DFT results

monoclinic HfO<sub>2</sub> (No. 14), Lu<sub>Hf</sub>–Ti<sub>Hf</sub> complex, charge +1, spin 1, about C1 symmetry, nucleus: Ti with 7 O at 1.82 to 2.22 Å, part of the defect, 2.08 Å from the atom with the most spin; r2SCAN on HSE06 geometries (remark: transition-metal guests' couplings missed their lab check; much of the isotropic part may be the PAW potential's error; the orbital term is left out, and may be large; in a test radical the isotropic part was over 25% off the all-electron value); isotropic hyperfine parameter a for ⁴⁷Ti 2.71 MHz
rutile TiO<sub>2</sub> (No. 136), point defect Tc<sub>Ti</sub>, charge -2, spin 3/2, about Cs symmetry, nucleus: Ti with 6 O at 1.87 to 2.02 Å, 3.56 Å from the atom with the most spin; DD-PBE0 on HSE06 geometries (remark: hardly checked against measurements for such a metal; this charge is never the stable one; much of the isotropic part may be the PAW potential's error; the orbital term is left out, and may be large); isotropic hyperfine parameter a for ⁴⁷Ti 1.06 MHz